Simulation summary

Crystal & System & Theory & Remark & O transfer energy from the film into the electrode [eV] \\
\hline
a shorted capacitor of polar (Pca21) Hf0.5Zr0.5O2 (001) between Ta-ended TaN(111) electrodes & 8 cation planes thick, ordered alloy, rock-salt TaN strained to fit the film, abrupt single-domain model, polarization counted from cubic fluorite, polarized from bottom to top, with one O moved from the film's outermost layer into the electrode at the bottom interface, one per 79 Å², neutral cell & spin-polarized r2SCAN+rVV10 on geometries relaxed without spin & not checked against measurements; an electrode reconstructed; the defect is spread over several sites; an unfinished lab check has two electrodes in the wrong order & 0.60 \\
short-circuited W(110)/Hf$_{0.5}$Zr$_{0.5}$O$_{2}$(001)/W(110) capacitor with a polar Pca2_1 film & 8 cation planes thick, ordered alloy, bcc W strained to fit the film, abrupt single-domain model, polarization counted from cubic fluorite, polarized from bottom to top, with one O moved from the film's outermost layer into the electrode at the top interface, one per 79 Å², neutral cell & PBEsol with a finer k-mesh on r2SCAN+rVV10 geometries & not checked against measurements; an unfinished lab check has two electrodes in the wrong order & 3.03 \\
slab of Pca2_1 Hf$_{0.5}$Zr$_{0.5}$O$_{2}$(001) in contact on both sides with the Co face of short-circuited CoSi$_{2}$(001) electrodes & 8 cation planes thick, ordered alloy, fluorite-type CoSi2 strained to fit the film, abrupt single-domain model, polarization counted from cubic fluorite, polarized from bottom to top, with one O moved from the film's outermost layer into the electrode at the top interface, one per 53 Å², neutral cell & PBEsol on r2SCAN+rVV10 geometries & not checked against measurements; the electrode is strained by up to 5.1%; an unfinished lab check has two electrodes in the wrong order & 3.31 \\
a shorted capacitor of polar (Pca21) Hf0.5Zr0.5O2 (001) between O-ended RuO2(100) electrodes & 8 cation planes thick, ordered alloy, rutile RuO2 strained to fit the film, abrupt single-domain model, polarization counted from cubic fluorite, polarized from bottom to top, with one O moved from the film's outermost layer into the electrode at the top interface, one per 79 Å², neutral cell & spin-polarized r2SCAN+rVV10 on geometries relaxed without spin & not checked against measurements; an energy is sensitive to spin; the moved atom left the layer that it was put in; the defect is spread over several sites; an unfinished lab check has two electrodes in the wrong order; the film became distorted at an interface & 4.79 \\
a shorted capacitor of polar (Pca21) Hf0.5Zr0.5O2 (001) between Ti-ended TiN(111) electrodes & 8 cation planes thick, ordered alloy, rock-salt TiN strained to fit the film, abrupt single-domain model, polarization counted from cubic fluorite, polarized from bottom to top, with one O moved from the film's outermost layer into the electrode at the bottom interface, one per 79 Å², neutral cell & RPBE on r2SCAN+rVV10 geometries & not checked against measurements; an electrode reconstructed; the vacancy moved or changed its form; the defect is spread over several sites; an unfinished lab check has two electrodes in the wrong order; the film became distorted at an interface & 0.43 \\